Computed values

Compound & Space group & Case & Method & Remark & Result \\
\hline
(110) cubic NaLiSe surface & F$\bar{4}$3m & 13.8 Å film & SCAN & doubtful: the cells may differ in a second way, such as a distortion that only some of them made, so their differences needn't come from the stated change & computed band gap 2.81 eV \\
(110) cubic KNaGeF$_{6}$ surface & F$\bar{4}$3m & 5.9 Å film & revPBE+D3(BJ) & - & E$_{vac}$ − E$_{CBM}$ 2.68 eV \\
monoclinic ordered Ba$_{0.5}$Sr$_{0.5}$TiO$_{3}$ & Pm & Fe at the Ti position (Fe$_\text{Ti}$), 1 in 8 & r2SCAN & doubtful: it includes the strain energy of another functional's geometry & energy of substitution 6.72 eV \\
rhombohedral MgAl$_{7}$ & R$\bar{3}$m & - & PBEsol & - & density of states within about 0.4 eV of the Fermi energy 0.368 states/eV per atom \\
monoclinic PtNi & C2/m & - & PBE & - & unit-cell parameter a 3.843 angstrom; lattice constant b 3.845 angstrom; lattice parameter c 3.625 angstrom; density ρ 15.73 g cm⁻³; mean NN distance 2.641 angstrom; mean bond length at the Ni site for 12-fold coordination 2.667 angstrom \\
tetragonal ordered Ge$_{0.25}$Si$_{0.75}$O$_{2}$ & P$\bar{4}$ & As at the O position (As$_\text{O}$) (next to 2 Si), 1 in 16 & PBEsol & - & lattice parameter c 7.517 angstrom; mean dopant–neighbour distance over the 2 closest atoms 2.325 angstrom; ΔV$_{atom}$/V$_{atom}$ 5.200 % \\
monoclinic CoPtNiAl$_{3}$ & C2/m & Ir at the Pt position (Ir$_\text{Pt}$), 1 in 4 & PBE & - & energy of substitution 0.13 eV \\
(11$\bar{2}$0) rhombohedral TiTaCN surface & R3m & 9.2 Å film & optB86b-vdW & - & density of states within about 0.2 eV of the Fermi energy 0.359 states/eV per atom \\
(10$\bar{1}$0) rhombohedral CoPd surface & R$\bar{3}$m & 5.3 Å film & PBEsol & - & mean NN distance 2.452 angstrom; film thickness t from the outermost nuclear positions 4.644 angstrom; minimum atomic pair distance r$_{min}$ 2.367 angstrom \\
rhombohedral TiNbC$_{2}$ & R$\bar{3}$m & - & WC & - & density of states within about 0.4 eV of the Fermi energy 0.319 states/eV per atom \\
(010) monoclinic ordered W$_{0.5}$Mo$_{0.5}$Si$_{2}$ surface & P2$_{1}$/m & 6.8 Å film & rSCAN & - & density of states within about 0.2 eV of the Fermi energy 0.568 states/eV per atom \\
trigonal PdPtTe$_{2}$ & P$\bar{3}$m1 & neutral Te on the Pt site (Te$_\text{Pt}$), 36-atom cell & PBEsol & - & density of states within about 0.4 eV of the Fermi energy 0.501 states/eV per atom \\